{"formula": "Ba4Sr3In", "sg": "P4/mmm", "xc": "r2SCAN", "indium electric field gradient (Vzz) [×10²¹ V/m²]": -6.78, "(Vxx − Vyy)/Vzz at the In site": 0.00, "absolute value of eQV_zz/h at the indium nucleus [MHz]": 127, "highest ν_NQR(In) [MHz]": 21.1}
{"formula": "rhombohedral RhZnF6", "sg": "R-3, no. 148", "xc": "r2SCAN", "zinc electric field gradient (Vzz) [×10²¹ V/m²]": -0.78, "(Vxx − Vyy)/Vzz at the Zn site": 0.00, "absolute value of eQV_zz/h at the zinc nucleus [MHz]": 2.30, "highest ν_NQR(Zn) [MHz]": 0.689, "rhodium electric field gradient (Vzz) [×10²¹ V/m²]": 23.7, "(Vxx − Vyy)/Vzz at the Rh site": 0.00}
{"formula": "Ta2NbAl2", "sg": "P4/mbm", "xc": "r2SCAN", "tantalum electric field gradient (Vzz) [×10²¹ V/m²]": 6.84, "(Vxx − Vyy)/Vzz at the Ta site": 0.71, "absolute value of eQV_zz/h at the tantalum nucleus [MHz]": 524, "highest ν_NQR(Ta) [MHz]": 106, "niobium electric field gradient (Vzz) [×10²¹ V/m²]": 1.05, "(Vxx − Vyy)/Vzz at the Nb site": 0.00}
{"formula": "tetragonal Pd3Sb", "sg": "I4/mmm, no. 139", "xc": "r2SCAN", "antimony electric field gradient (Vzz) [×10²¹ V/m²]": -2.45, "(Vxx − Vyy)/Vzz at the Sb site": 0.00, "absolute value of eQV_zz/h at the antimony nucleus [MHz]": 32.2, "highest ν_NQR(Sb) [MHz]": 9.65}
{"formula": "monoclinic AlCsP2O7", "sg": "P21/c, no. 14", "xc": "r2SCAN", "cesium electric field gradient (Vzz) [×10²¹ V/m²]": -14.6, "(Vxx − Vyy)/Vzz at the Cs site": 0.97, "absolute value of eQV_zz/h at the cesium nucleus [MHz]": 1.21, "highest ν_NQR(Cs) [MHz]": 0.233, "aluminum electric field gradient (Vzz) [×10²¹ V/m²]": 0.73, "(Vxx − Vyy)/Vzz at the Al site": 0.25}
{"formula": "hexagonal ZrHfSi", "sg": "P-62m, no. 189", "xc": "r2SCAN", "hafnium electric field gradient (Vzz) [×10²¹ V/m²]": -7.57, "(Vxx − Vyy)/Vzz at the Hf site": 0.79, "absolute value of eQV_zz/h at the hafnium nucleus [MHz]": 616, "highest ν_NQR(Hf) [MHz]": 123, "zirconium electric field gradient (Vzz) [×10²¹ V/m²]": 2.58, "(Vxx − Vyy)/Vzz at the Zr site": 0.84}
{"formula": "monoclinic Ga2TlKI4", "sg": "P2/m, no. 10", "xc": "r2SCAN+rVV10", "potassium electric field gradient (Vzz) [×10²¹ V/m²]": -0.40, "(Vxx − Vyy)/Vzz at the K site": 0.01, "absolute value of eQV_zz/h at the potassium nucleus [MHz]": 0.583, "highest ν_NQR(K) [MHz]": 0.292, "thallium electric field gradient (Vzz) [×10²¹ V/m²]": -1.92, "(Vxx − Vyy)/Vzz at the Tl site": 0.13}
{"formula": "tetragonal PtCs2I4", "sg": "I4/mmm, no. 139", "xc": "r2SCAN+rVV10", "cesium electric field gradient (Vzz) [×10²¹ V/m²]": -3.12, "(Vxx − Vyy)/Vzz at the Cs site": 0.00, "absolute value of eQV_zz/h at the cesium nucleus [MHz]": 0.259, "highest ν_NQR(Cs) [MHz]": 0.056, "iodine electric field gradient (Vzz) [×10²¹ V/m²]": 58.8, "(Vxx − Vyy)/Vzz at the I site": 0.21}